| Compound | System | Theory | Remark | Quadrupole coupling C_Q of ⁶⁷Zn [MHz] | Field-gradient asymmetry η |
|---|---|---|---|---|---|
| a-In-Zn-O (cation ratio In:Zn = 1:5) | Zn atom (bonded to 4 O at 1.89 to 2.24 Å), quenched structure 4, no defects | DFT (r2SCAN) | such values missed their lab check; a learned potential made the glass | 31.7 | 0.51 |